crystal & symmetry & functional & unscreened Drude plasma energy [eV] & lowest principal unscreened plasma frequency [eV] & lowest bulk plasmon energy [eV] & transparency window width above the plasmon energy [eV] & solar-weighted absorptance of an optically thick sample [%] & daylight transmission at 10 nm thickness [%] \\
\hline
La$_2$RuRhP$_2$O$_2$ & P-4m2 & r²SCAN & 2.78 & 0.30 & 0.78 & 0.00 & 63 & 35 \\